DFT results

## ZnGeN2 [R-3m], -3.6% biaxial strain in the (0001) plane
PBE results
energy relative to the unstrained cell: 41.72 meV/atom
mean in-plane stress, positive in tension: -20.07 GPa

## Ca3BN3 [P4/mmm], -2.4% biaxial strain in the (001) plane
PBE+rVV10L results
energy relative to the unstrained cell: 10.19 meV/atom
mean in-plane stress, positive in tension: -4.761 GPa

## NaCl-type SrS, (001) biaxial strain, ε = +1.2%
PET-MAD-S 1.6 (machine-learned potential) results
energy relative to the unstrained cell: 3.144 meV/atom
mean in-plane stress, positive in tension: 1.476 GPa

## B2 RuSc, (001) biaxial strain, ε = -1%
PET-MAD-S 1.6 (machine-learned potential) results
energy relative to the unstrained cell: 2.432 meV/atom
mean in-plane stress, positive in tension: -2.549 GPa